| compound | space group | system | functional | γ_surf [J m-2] |
|---|---|---|---|---|
| Y2ScCu3 | No. 123 | (101) face, 12.7-Å-thick slab | SevenNet-l3i5 (machine-learned potential) | 1.09 |